DFT results

PET-OMat-S (machine-learned potential) gives ordered Ta₀.₇₅Nb₀.₂₅Cr₂ (P4̄m2) a volume per atom of 13.9 A^3/atom.
WC predicts that a (001) film of Pt4NiCu4 (about 7 Å thick (on the ordered crystal's own axes)) has a density of states within about 0.2 eV of the Fermi energy of 1.056 states/eV per atom.
PBEsol gives Rb2AgCrCl6 (R-3) a largest local magnetic moment (spin contribution) of 2.768 Bohr magnetons.
r2SCAN-L gives a sheet of InGaSe2 (Imm2) (2 layers) an IP of 5.67 eV.
HSE06+D3(BJ) gives a nanosheet of ScSiSe₃ (R3̄) (4-layer slab) an electron affinity (EA) of 4.63 eV.
AM05 gives Ti₃VO₈ (C222) (remark: doubtful: it includes the strain energy of another functional's geometry) a mixing energy relative to TiO₂ and VO₂ in the I41/amd structure of 25.83 meV/atom.
HSE06 gives the (100) surface of Rh3Pt7 (C2/m) (20.6 Å film) (remark: doubtful: it includes the strain energy of another functional's geometry) a γ_surf of 2.12 J/m2.
r2SCAN+D3(BJ)+SOC gives HfTiCu(110) surface (I4mm) (d_slab = 4.3 Å) a work function Φ of 4.03 eV.
SCAN+rVV10 predicts that Nb₂Mo₃WCr₂N₄ (I4mm) (remark: doubtful) has a density of states within about 0.4 eV of the Fermi energy of 0.336 states/eV per atom, a spin polarization ratio near the Fermi energy of 5.39 % and a largest local magnetic moment (spin contribution) of 2.167 Bohr magnetons.
PBEsol+DMFT gives Sc₂Mn₂CSi₂ (I4/mmm) a largest screened d-shell local moment in the paramagnetic phase of 0.580 Bohr magnetons and a largest equal-time local magnetic moment of any d shell of 1.972 Bohr magnetons.
HSE06 predicts that vanadium replacing tin (6-fold site) in Pt₂Sn₃ (P6₃/mmc) (5.56% V-doped) has a density of states within about 0.4 eV of the Fermi energy of 0.274 states/eV per atom, a spin polarization ratio near the Fermi energy of 4.63 %, a cell spin magnetic moment of 2.8 Bohr magnetons and a largest local magnetic moment (spin contribution) of 2.742 Bohr magnetons.
HSE06 gives the (110) surface of Pt2Ni3Al5 (P4/mmm) (6.3 Å film) a density of states within about 0.2 eV of the Fermi energy of 0.320 states/eV per atom.
r2SCAN+D4 gives KAg₂SbSe₄ (I4̄2m) (remark: doubtful: it includes the strain energy of another functional's geometry) a formation energy of -0.43 eV per atom.
PBEsol gives Mg₆Pt₂Ag(101̄0) surface (P3̄m1) (d_slab = 15.9 Å) a density of states within about 0.2 eV of the Fermi energy of 0.337 states/eV per atom.
SOGGA11 gives the neutral V_La defect in LaPd₃S₄ (Pm3̄n) (supercell size: 32 atoms, reference: pure elements) a formation energy of 6.54 eV.
HISS gives CV2 (P-3m1) a density of states within about 0.4 eV of the Fermi energy of 0.322 states/eV per atom.
r2SCAN+D3(BJ)-ATM gives AgCuO₂ (P6₃/mmc) a density of states within about 0.4 eV of the Fermi energy of 0.208 states/eV per atom, a spin polarization ratio near the Fermi energy of 43.32 % and a largest local magnetic moment (spin contribution) of 0.979 Bohr magnetons.
LDA+SOC predicts that the neutral V_Zn defect in HfIr₂Zn (Fm3̄m) (supercell size: 32 atoms, reference: pure elements) (remark: doubtful: it includes the strain energy of another functional's geometry) has a formation energy of 2.71 eV.
PET-OMAD-S+D3(BJ) (machine-learned potential) gives Ga₃NPAs (Imm2) a bulk modulus of 102 GPa.
PBEsol gives a neutral In vacancy in Sc2InN3 (P4/mmm) (48-atom cell) (remark: doubtful) a cell spin magnetic moment of 0.094 Bohr magnetons and a largest local magnetic moment (spin contribution) of 0.025 Bohr magnetons.
r²SCAN gives the Ti_Y defect in Mg₃Y₃Rh₂Zn (P31m) (sublattice concentration 1/9) a ΔE_sub of 1.33 eV.
optPBE-vdW predicts that the neutral V_Ti defect (site 2 of 3) in Ti₃Ta₄SiC₄ (P3m1) (supercell size: 48 atoms, reference: pure elements) (remark: doubtful: it includes the strain energy of another functional's geometry) has a formation energy of 4.24 eV.
LDA gives PtCo₂Rh₃Al₆ (Cmmm) (remark: doubtful: it includes the strain energy of another functional's geometry) a formation energy of -0.92 eV per atom.
LDA predicts that NpCu₂Ge₂(100) surface (I4/mmm) (d_slab = 6.0 Å) (remark: doubtful: it includes the strain energy of another functional's geometry) has a γ_surf of 1.85 J/m2.
r²SCAN predicts that the (10-10) surface of Ta2Co3Si (P63/mmc) (8.3 Å film) has a γ_surf of 3.26 J/m2.
r²SCAN predicts that BaRh₂Sn(101̄0) surface (P6₃/mmc) (d_slab = 3.9 Å) has a work function Φ of 2.72 eV.
mBEEF predicts that Co₂Pt(100) surface (Pnma) (d_slab = 10.3 Å) has a net magnetization of 1.44 μ_B/atom.
PBEsol predicts that NbVB(001) surface (I4/mmm) (d_slab = 6.5 Å) has a γ_surf of 3.19 J/m2.
PBEsol gives Cu substituting for Cd in Cd2ZnSe3 (Imm2) (1 in 10) a ΔE_sub of 1.43 eV.
MS1 predicts that BaSr₂PbO₅ (P4̄2m) has a calculated band gap Eg of 0.75 eV.
HSE06 predicts that ZrIrAs(101̄0) surface (P6̄2m) (d_slab = 11.4 Å) has a work function Φ of 3.62 eV.
HLE16 gives the Fe_V defect in MgVO₃ (Cmcm) (sublattice concentration 1/8) a cell spin magnetic moment of 11 Bohr magnetons and a largest local magnetic moment (spin contribution) of 3.873 Bohr magnetons.